{"compound": "CaCsSb", "space_group": "P4/nmm", "method": "DFT-LDA", "volume per atom [A^3/atom]": 40}